DFT-PBEsol run on intermetallic Au₃Cu₂ (No. 12) finished: mean atomic volume = 15 A^3/atom
DFT-r2SCAN run on InAl₅N₆ (indium aluminum nitride) (No. 157) finished: enthalpy of formation = -1.4 eV/atom
DFT-PBEsol run on Cs₃Ag₃P₂ (cesium silver phosphide) (No. 166) finished: mean atomic volume = 30 A^3/atom
SevenNet-0 (machine-learned potential) run on Li₃NbS₃Te (No. 160) finished: mean atomic volume = 30 A^3/atom
DFT-PBEsol run on CaAu₂Si (calcium gold silicide) (No. 166) (remark: doubtful) finished: ρ(300 K) = 30 μΩ-cm
DFT-r2SCAN run on HfFeIrAl (F-43m) (remark: without LO-TO splitting) finished: highest phonon wavenumber at q = 0 (without LO–TO splitting) = 297 cm^-1
PET-OMat-S (machine-learned potential) run on L12 MnNi₃ (No. 221) (remark: without LO-TO splitting) finished: highest phonon wavenumber at q = 0 (without LO–TO splitting) = 287 cm^-1
DFT-HSE06 run on Ca₃Al₂O₆ (calcium aluminum oxide) (No. 139) finished: compression modulus = 148 GPa